gas-phase reaction TaCl4(OEt) → TaCl4(OH) + C2H4; transition-state theory on CCSD(T)//PBE0-D3(BJ) (remark: not checked against measurements); common logarithm of the unimolecular rate coefficient in the high-pressure limit (s⁻¹), 200 °C: -8.3; common logarithm of the unimolecular rate coefficient in the high-pressure limit (s⁻¹), 300 °C: -4.4; common logarithm of the unimolecular rate coefficient in the high-pressure limit (s⁻¹), 400 °C: -1.6
gas-phase reaction Ti(iPr)(OMe)3 → TiH(OMe)3 + propene; transition-state theory on r2SCAN-D4//PBE0-D3(BJ) (remark: not checked against measurements); common logarithm of the unimolecular rate coefficient in the high-pressure limit (s⁻¹), 200 °C: -3.0; common logarithm of the unimolecular rate coefficient in the high-pressure limit (s⁻¹), 300 °C: -0.2; common logarithm of the unimolecular rate coefficient in the high-pressure limit (s⁻¹), 400 °C: 1.8
gas-phase reaction Hf(tBu)(NMe2)3 → HfH(NMe2)3 + Me2C=CH2; transition-state theory on ωB97M(2)//PBE0-D3(BJ) (remark: not checked against measurements); common logarithm of the unimolecular rate coefficient in the high-pressure limit (s⁻¹), 200 °C: -3.0; common logarithm of the unimolecular rate coefficient in the high-pressure limit (s⁻¹), 300 °C: -0.1; common logarithm of the unimolecular rate coefficient in the high-pressure limit (s⁻¹), 400 °C: 1.9
gas-phase reaction BH2(OtBu) → BH2(OH) + Me2C=CH2; transition-state theory on ωB97M-V//PBE0-D3(BJ) (remark: not checked against measurements); common logarithm of the unimolecular rate coefficient in the high-pressure limit (s⁻¹), 200 °C: -11.5; common logarithm of the unimolecular rate coefficient in the high-pressure limit (s⁻¹), 300 °C: -7.0; common logarithm of the unimolecular rate coefficient in the high-pressure limit (s⁻¹), 400 °C: -3.8
the gas-phase reaction TeH(iBu) → Te + isobutane; transition-state theory on ωB97M-V//PBE0-D3(BJ) (remark: not checked against measurements; the products need a change of spin); common logarithm of the unimolecular rate coefficient in the high-pressure limit (s⁻¹), 200 °C: -4.8; common logarithm of the unimolecular rate coefficient in the high-pressure limit (s⁻¹), 300 °C: -1.7; common logarithm of the unimolecular rate coefficient in the high-pressure limit (s⁻¹), 400 °C: 0.6
gas-phase reaction PH2(iBu) → PH + isobutane; transition-state theory on PBE0-D3(BJ) (remark: not checked against measurements; the products need a change of spin); common logarithm of the unimolecular rate coefficient in the high-pressure limit (s⁻¹), 200 °C: -15.0; common logarithm of the unimolecular rate coefficient in the high-pressure limit (s⁻¹), 300 °C: -10.0; common logarithm of the unimolecular rate coefficient in the high-pressure limit (s⁻¹), 400 °C: -6.5
gas-phase reaction TiHBr3 → TiBr2 + HBr; transition-state theory on ωB97M(2)//PBE0-D3(BJ) (remark: not checked against measurements; the functionals disagree widely; the products need a change of spin); common logarithm of the unimolecular rate coefficient in the high-pressure limit (s⁻¹), 200 °C: -11.0; common logarithm of the unimolecular rate coefficient in the high-pressure limit (s⁻¹), 300 °C: -6.6; common logarithm of the unimolecular rate coefficient in the high-pressure limit (s⁻¹), 400 °C: -3.5
the gas-phase reaction BCl2(NEtMe) → BCl2(NHMe) + C2H4; transition-state theory on ωB97M-V//PBE0-D3(BJ) (remark: not checked against measurements); common logarithm of the unimolecular rate coefficient in the high-pressure limit (s⁻¹), 200 °C: -24.3; common logarithm of the unimolecular rate coefficient in the high-pressure limit (s⁻¹), 300 °C: -17.6; common logarithm of the unimolecular rate coefficient in the high-pressure limit (s⁻¹), 400 °C: -12.9
gas-phase reaction Si(NEt2)4 → SiH(NEt2)3 + EtN=CHMe; transition-state theory on PBE0-D3(BJ) (remark: not checked against measurements); common logarithm of the unimolecular rate coefficient in the high-pressure limit (s⁻¹), 200 °C: -21.9; common logarithm of the unimolecular rate coefficient in the high-pressure limit (s⁻¹), 300 °C: -15.7; common logarithm of the unimolecular rate coefficient in the high-pressure limit (s⁻¹), 400 °C: -11.3
gas-phase reaction TaCl4(NEt2) → TaHCl4 + EtN=CHMe; transition-state theory on ωB97M(2)//PBE0-D3(BJ) (remark: not checked against measurements; the saddle lies below the separated products); common logarithm of the unimolecular rate coefficient in the high-pressure limit (s⁻¹), 200 °C: -6.7; common logarithm of the unimolecular rate coefficient in the high-pressure limit (s⁻¹), 300 °C: -3.2; common logarithm of the unimolecular rate coefficient in the high-pressure limit (s⁻¹), 400 °C: -0.7
the gas-phase reaction Mo(NEt2)4 → Mo(NHEt)(NEt2)3 + C2H4; transition-state theory on PBE0-D3(BJ) (remark: not checked against measurements); common logarithm of the unimolecular rate coefficient in the high-pressure limit (s⁻¹), 200 °C: -16.4; common logarithm of the unimolecular rate coefficient in the high-pressure limit (s⁻¹), 300 °C: -11.1; common logarithm of the unimolecular rate coefficient in the high-pressure limit (s⁻¹), 400 °C: -7.3
the gas-phase reaction GaH2(OEt) → GaH3 + MeCHO; transition-state theory on ωB97M-V//PBE0-D3(BJ) (remark: not checked against measurements; the saddle lies below the separated products); common logarithm of the unimolecular rate coefficient in the high-pressure limit (s⁻¹), 200 °C: -0.8; common logarithm of the unimolecular rate coefficient in the high-pressure limit (s⁻¹), 300 °C: 1.6; common logarithm of the unimolecular rate coefficient in the high-pressure limit (s⁻¹), 400 °C: 3.4
gas-phase reaction BiH2(NEt2) → BiH3 + EtN=CHMe; transition-state theory on PBE0-D3(BJ) (remark: not checked against measurements); common logarithm of the unimolecular rate coefficient in the high-pressure limit (s⁻¹), 200 °C: -13.0; common logarithm of the unimolecular rate coefficient in the high-pressure limit (s⁻¹), 300 °C: -8.3; common logarithm of the unimolecular rate coefficient in the high-pressure limit (s⁻¹), 400 °C: -5.0
gas-phase reaction GaH2(hmds) → GaH + SiMe3(NHSiMe3), hmds: bis(trimethylsilyl)amido; transition-state theory on CCSD(T)//PBE0-D3(BJ) (remark: not checked against measurements); common logarithm of the unimolecular rate coefficient in the high-pressure limit (s⁻¹), 200 °C: -13.3; common logarithm of the unimolecular rate coefficient in the high-pressure limit (s⁻¹), 300 °C: -8.7; common logarithm of the unimolecular rate coefficient in the high-pressure limit (s⁻¹), 400 °C: -5.4
the gas-phase reaction BMe2(vinyl) → BHMe2 + C2H2; transition-state theory on r2SCAN-D4//PBE0-D3(BJ) (remark: not checked against measurements); common logarithm of the unimolecular rate coefficient in the high-pressure limit (s⁻¹), 200 °C: -11.5; common logarithm of the unimolecular rate coefficient in the high-pressure limit (s⁻¹), 300 °C: -7.2; common logarithm of the unimolecular rate coefficient in the high-pressure limit (s⁻¹), 400 °C: -4.1
gas-phase reaction AlH2(iPr) → AlH + C3H8; transition-state theory on ωB97M(2)//PBE0-D3(BJ) (remark: not checked against measurements); common logarithm of the unimolecular rate coefficient in the high-pressure limit (s⁻¹), 200 °C: -14.5; common logarithm of the unimolecular rate coefficient in the high-pressure limit (s⁻¹), 300 °C: -9.7; common logarithm of the unimolecular rate coefficient in the high-pressure limit (s⁻¹), 400 °C: -6.4